atomic H coadsorbed with 3.9 preadsorbed CO per nm² on Ru(0001), supercell area of 1.02 nm² by rev-vdW-DF2 => Bader net charge Q_ads -0.25 e, change in surface work function after adsorption 0.00 eV, harmonic ν_max of the adsorbate 1117 cm^-1